First-principles data

Calculations on the (001) surface of Pd4Au2Cu5 (C2/m) (11.6 Å film) with hybrid DFT (HSE06) yield a calculated energy band gap of 0.0 eV.